Simulation summary

ordered Sn<sub>0.5</sub>Si<sub>0.5</sub>O<sub>2</sub> in Cmmm, No. 65, neutral Sn vacancy defect, -1.5% biaxial strain in the (010) plane ({110} in the parent tetragonal cell), 24-atom supercell, referenced to the pure elements
functional: PBE+D3(BJ)
formation energy: 7.9 eV

Hf3TiSe8 in P2/m, neutral Se vacancy (site 2 of 4), 24-atom cell, from the pure elements
functional: SevenNet-l3i5+D3(BJ) (machine-learned potential)
formation energy: 3.3 eV

ordered Zn<sub>0.5</sub>Cd<sub>0.5</sub>Al<sub>2</sub>O<sub>4</sub> in F-43m, No. 216, neutral antisite Cd on the Al sublattice, 28-site supercell, all Δμ = 0 relative to the elemental phases
functional: DFT (PBEsol)
remark: doubtful
formation energy: 7.3 eV

Ga2AlAs3 in P3m1, neutral Ga vacancy (site 1 of 2), 24-atom cell, from the pure elements
functional: RPBE+D3
remark: doubtful: it includes the strain energy of another functional's geometry
formation energy: 3.3 eV